Computed values

Compound & Space group & Case & Functional & Remark & Result \\
\hline
ordered Hf$_{0.5}$Ti$_{0.5}$TaNbC$_{3}$ & P3m1, no. 156 & under uniaxial strain of -1.2% in the [0001] direction & LDA & - & electronic DOS in a window of about ±0.4 eV centered on the Fermi energy 0.303 states/eV per atom; E(ε) − E(0) 2.250 meV atom⁻¹; axial stress under uniaxial loading (tensile positive) -5.671 GPa \\
BaVO$_{2}$S & Pmm2, no. 25 & AFM, alternating (100) planes & r²SCAN+rVV10 & - & electronic DOS in a window of about ±0.4 eV centered on the Fermi energy 0.379 states/eV per atom; maximum local spin moment 0.806 μB \\
Si11C & Pm & +0.5% biaxial strain in the (001) plane & SCAN & - & electronic DOS in a window of about ±0.4 eV centered on the Fermi energy 0.041 states/eV per atom \\
ZrW$_{5}$N$_{6}$ & P$\bar{3}$1m, no. 162 & under uniaxial strain of +0.5% in the [1$\bar{1}$00] direction & GGA-PBE & - & electronic DOS in a window of about ±0.4 eV centered on the Fermi energy 0.435 states/eV per atom; E(ε) − E(0) 0.309 meV atom⁻¹; axial stress under uniaxial loading (tensile positive) 1.952 GPa \\
LaC$_{6}$ & P6$_{3}$/mmc, no. 194 & - & PBE+D3(BJ) & - & electronic DOS in a window of about ±0.4 eV centered on the Fermi energy 0.223 states/eV per atom \\
RuCo$_{3}$NiSi$_{10}$ & Cm, no. 8 & P = 8 GPa & vdW-DF-cx & doubtful: the cells may differ in a second way, such as a distortion that only some of them made, so their differences needn't come from the stated change & electronic DOS in a window of about ±0.4 eV centered on the Fermi energy 0.276 states/eV per atom \\
In3Cu5O4 & Cm & at 4.5 GPa & r²SCAN & doubtful & electronic DOS in a window of about ±0.4 eV centered on the Fermi energy 0.169 states/eV per atom \\
LaMn$_{2}$Li$_{3}$ & P6/mmm, no. 191 & under uniaxial strain of +2.4% in the [1$\bar{1}$00] direction & GGA-PBE & - & electronic DOS in a window of about ±0.4 eV centered on the Fermi energy 0.776 states/eV per atom; maximum local spin moment 3.579 μB \\
Hf$_{5}$Si$_{3}$ & P6$_{3}$/mcm, no. 193 & keeping the Ti$_{5}$Si$_{3}$ lattice & GGA-PBE & - & electronic DOS in a window of about ±0.4 eV centered on the Fermi energy 0.376 states/eV per atom \\
arsenic & - & nanosheet & PBEsol+D3(BJ) & doubtful: it relaxed to a cell whose proportions differ from the given one's by over 8% & electronic DOS in a window of about ±0.4 eV centered on the Fermi energy 0.102 states/eV per atom \\
WNiSi$_{4}$ & C2/m, no. 12 & - & LDA & - & electronic DOS in a window of about ±0.4 eV centered on the Fermi energy 0.292 states/eV per atom \\
NbWV2O8 & Cmm2 & -2.4% biaxial strain in the (100) plane & GGA-PBEsol & - & electronic DOS in a window of about ±0.4 eV centered on the Fermi energy 0.441 states/eV per atom; spin polarization ratio near the Fermi energy 3.13 %; maximum local spin moment 1.072 μB; E(ε) − E(0) 23.04 meV atom⁻¹; mean in-plane normal stress in the tension-positive convention -14.80 GPa \\
C$_{3}$TaWZr & P$\bar{3}$m1 & uniaxial [1$\bar{1}$00] strain of -2.4%, laterally clamped & rSCAN & - & electronic DOS in a window of about ±0.4 eV centered on the Fermi energy 0.299 states/eV per atom \\
PtCu$_{3}$Al$_{8}$ & C222, no. 21 & biaxial ε$_{∥}$ = -0.75%, (001) plane & LDA & - & electronic DOS in a window of about ±0.4 eV centered on the Fermi energy 0.352 states/eV per atom \\
MgNi4S8 & R-3m & - & LDA & doubtful & electronic DOS in a window of about ±0.4 eV centered on the Fermi energy 0.506 states/eV per atom \\
klockmannite CuSe & P63/mmc & -2.4% biaxial strain in the (0001) plane & GGA-PBEsol & - & electronic DOS in a window of about ±0.4 eV centered on the Fermi energy 0.274 states/eV per atom \\
Nb$_{3}$W$_{3}$C$_{5}$ & Cm, no. 8 & biaxial ε$_{∥}$ = +1.6%, (001) plane & r²SCAN & - & electronic DOS in a window of about ±0.4 eV centered on the Fermi energy 0.384 states/eV per atom; E(ε) − E(0) 8.234 meV atom⁻¹; mean in-plane normal stress in the tension-positive convention 7.083 GPa \\
AgAs$_{2}$CuS$_{2}$ & Pmn2$_{1}$ & uniaxial [100] strain of -1.5%, laterally clamped & PBE+D3 & - & electronic DOS in a window of about ±0.4 eV centered on the Fermi energy 0.085 states/eV per atom; E(ε) − E(0) 1.344 meV atom⁻¹; axial stress under uniaxial loading (tensile positive) -1.374 GPa \\
zirconium(IV) telluride & Cmce, no. 64 & - & LDA & - & electronic DOS in a window of about ±0.4 eV centered on the Fermi energy 0.323 states/eV per atom \\
Pd$_{5}$In & Pmm2, no. 25 & - & GGA-PBEsol & doubtful & electronic DOS in a window of about ±0.4 eV centered on the Fermi energy 1.061 states/eV per atom \\
NbW3S7Se & P3m1 & +2% uniaxial strain along [1-100], other dimensions held & r²SCAN+rVV10 & - & electronic DOS in a window of about ±0.4 eV centered on the Fermi energy 0.184 states/eV per atom \\
MnCo$_{2}$NiAl$_{4}$ & Cmmm, no. 65 & Cmmm ordered phase, 71% dissimilar pairs & WC & - & electronic DOS in a window of about ±0.4 eV centered on the Fermi energy 0.558 states/eV per atom; spin polarization ratio near the Fermi energy -22.60 %; maximum local spin moment 1.353 μB \\
Al3V3N8 & P-6 & +2.25% shear strain between [1-100] and [0001] & LDA & doubtful & electronic DOS in a window of about ±0.4 eV centered on the Fermi energy 0.166 states/eV per atom \\
Nb$_{7}$Pt$_{6}$ & R$\bar{3}$m, no. 166 & - & revPBE & - & electronic DOS in a window of about ±0.4 eV centered on the Fermi energy 0.830 states/eV per atom \\
In$_{2}$SbBi & P4mm, no. 99 & biaxial ε$_{∥}$ = +2.25%, (001) plane & r²SCAN & doubtful & electronic DOS in a window of about ±0.4 eV centered on the Fermi energy 0.317 states/eV per atom \\
Sr$_{2}$PdAu$_{3}$Ge$_{4}$ & Ibam, no. 72 & Ibam ordered phase, 25% dissimilar pairs & GGA-PBEsol & - & electronic DOS in a window of about ±0.4 eV centered on the Fermi energy 0.394 states/eV per atom; total energy with respect to the C222-ordered phase -2.301 meV atom⁻¹ \\
NaW$_{2}$O$_{4}$ & Fd$\bar{3}$m, no. 227 & P = 3 GPa & GGA-PBE & - & electronic DOS in a window of about ±0.4 eV centered on the Fermi energy 0.654 states/eV per atom \\
Sb$_{3}$B$_{5}$N$_{8}$ & P3m1, no. 156 & - & LDA & - & electronic DOS in a window of about ±0.4 eV centered on the Fermi energy 0.094 states/eV per atom \\
VCoSi & Pnma, no. 62 & - & GGA-PBEsol & doubtful: the average over energy may be far from the value at the Fermi level itself, and can even change the other way & electronic DOS in a window of about ±0.4 eV centered on the Fermi energy 0.765 states/eV per atom \\
W3MoGe3Si5 & P4mm & +2.4% biaxial strain in the (001) plane & r²SCAN & - & electronic DOS in a window of about ±0.4 eV centered on the Fermi energy 0.118 states/eV per atom \\
Mn$_{3}$Co$_{2}$IrGe$_{6}$ & Cmmm, no. 65 & - & r²SCAN & - & electronic DOS in a window of about ±0.4 eV centered on the Fermi energy 0.471 states/eV per atom; spin polarization ratio near the Fermi energy -15.06 %; maximum local spin moment 2.427 μB \\
Nb$_{6}$WC$_{2}$N$_{5}$ & P3m1, no. 156 & +1.5% (0001) biaxial strain, out-of-plane dimension fixed & LAK & - & electronic DOS in a window of about ±0.4 eV centered on the Fermi energy 0.284 states/eV per atom \\